Simulation summary

optB88-vdW//rev-vdW-DF2 predicts that CF3C(O)CC(CF)O(a) → CF2C(O)CC(CF)O(a) + F(a) on the Cu(111) facet (remark: the same calculation in rev-vdW-DF2 missed its lab check) has an activation barrier from the adsorbed reactant of 0.75 eV. r²SCAN+rVV10//rev-vdW-DF2 predicts that SiI2OH* → SiIOH* + I* on Ru/Si-terminated RuSi(110) with the CsCl structure (remark: the same calculation in rev-vdW-DF2 missed its lab check) has an activation barrier from the adsorbed reactant of 0.18 eV. optB88-vdW//rev-vdW-DF2 predicts that the reaction Ta(N(CH3)2)2(NH2)* → Ta(N(CH3)2)2* + NH2* on N-terminated ε-TaN(10-11) (remark: the same calculation in rev-vdW-DF2 missed its lab check) has an activation barrier from the adsorbed reactant of 0.75 eV. optB88-vdW//rev-vdW-DF2 predicts that the reaction Al(EtCp)(CH3)2* → Al(EtCp)(CH3)* + CH3* on Al/Ni-terminated NiAl(110) (remark: the same calculation in rev-vdW-DF2 missed its lab check; the top lies below the separated reactants or products) has an activation barrier from the adsorbed reactant of -0.04 eV and an energy of the transition state relative to the gas-phase reactant of -1.15 eV. optB88-vdW//rev-vdW-DF2 gives Ru(PF3)(ads) → Ru(ads) + PF3(ads) on Ru(0001) (remark: the same calculation in rev-vdW-DF2 missed its lab check; a bond is so stretched that an adsorbate may be little more than its pieces; a ligand is bound by another atom than usual) an activation barrier from the adsorbed reactant of 0.46 eV. optB88-vdW//rev-vdW-DF2 gives the surface reaction IrI3* → IrI2* + I* on the Si-terminated IrSi(011) surface (axes b < a < c) (remark: the same calculation in rev-vdW-DF2 missed its lab check) an activation barrier from the adsorbed reactant of 0.34 eV. optB88-vdW//rev-vdW-DF2 gives the reaction SiHF2* → SiF2* + H* on Rh(111) (remark: the same calculation in rev-vdW-DF2 missed its lab check; the saddle is mainly another motion than the bond's breaking) an activation barrier from the adsorbed reactant of 0.02 eV. r²SCAN+rVV10//rev-vdW-DF2 gives the formation of adsorbed cyclopentadiene and H* from cyclo[CH2CH2CHCHCH]* on Pt(111) (remark: the same calculation in rev-vdW-DF2 missed its lab check) an activation barrier from the adsorbed reactant of 0.66 eV. RPBE//rev-vdW-DF2 gives the formation of surface-bound Al(N(CH3)2)Br and N(CH3)2 species from adsorbed Al(N(CH3)2)2Br on the (111) face of Al3Sc terminated by aluminum and scandium an activation barrier from the adsorbed reactant of 0.71 eV and an energy of the transition state relative to the gas-phase reactant of 0.14 eV. rev-vdW-DF2 predicts that SiF2CH3* → CH3* + SiF2* on Si-terminated NbSi2(10-12) (remark: this method missed its lab check) has an activation barrier from the adsorbed reactant of 0.85 eV. r²SCAN+rVV10//rev-vdW-DF2 gives the reaction Al(C2H5)2(acac)* → Al(C2H5)(acac)* + C2H5* on Al/Ir-terminated IrAl(110) (acac: acetylacetonate) (remark: the same calculation in rev-vdW-DF2 missed its lab check; a bond is so stretched that an adsorbate may be little more than its pieces) an activation barrier from the adsorbed reactant of 0.32 eV. optB88-vdW//rev-vdW-DF2 gives the reaction SiH2Cl* → SiH2* + Cl* on Si-terminated ZrSi2(021) (axes c < a < b) (remark: the same calculation in rev-vdW-DF2 missed its lab check; the barrier may be too low, as DFT didn't follow the whole path) an activation barrier from the adsorbed reactant of 0.34 eV. optB88-vdW//rev-vdW-DF2 predicts that CHNH2(a) → CHNH(a) + H(a) on the Mo(110) facet (remark: the same calculation in rev-vdW-DF2 missed its lab check) has an activation barrier from the adsorbed reactant of 0.74 eV. r²SCAN+rVV10//rev-vdW-DF2 predicts that cleavage of iodine from surface-bound SiF2I2, with SiF2I and I both staying adsorbed, on Mo3Si(110) terminated by silicon (remark: the same calculation in rev-vdW-DF2 missed its lab check; the barrier may be too low, as DFT didn't follow the whole path) has an activation barrier from the adsorbed reactant of 0.02 eV and an energy of the transition state relative to the gas-phase reactant of -1.63 eV. optB88-vdW//rev-vdW-DF2 predicts that the reaction CH3C(O)2CHC(CH3)O* → acac* + O* on Co(0001) (acac: acetylacetonate) (remark: the same calculation in rev-vdW-DF2 missed its lab check) has an activation barrier from the adsorbed reactant of 0.09 eV. r²SCAN+rVV10//rev-vdW-DF2 predicts that CCO(a) → C2(a) + O(a) on the Ir(211) facet (remark: the same calculation in rev-vdW-DF2 missed its lab check) has an activation barrier from the adsorbed reactant of 1.73 eV.